{"compound": "tetragonal Mg2HfV", "space_group": "P4/m", "method": "r²SCAN", "average volume per atom [Å^3/atom]": 20.1}
{"compound": "orthorhombic Cr2SnSe5", "space_group": "Fddd", "method": "r2SCAN+rVV10", "average volume per atom [Å^3/atom]": 22.8}
{"compound": "tetragonal LiBa3Sc2InSb2O5", "space_group": "I-4m2", "method": "r2SCANh", "average volume per atom [Å^3/atom]": 19.7}
{"compound": "hexagonal ZrMoGa3", "space_group": "P63/mmc", "method": "r²SCAN", "average volume per atom [Å^3/atom]": 17.9}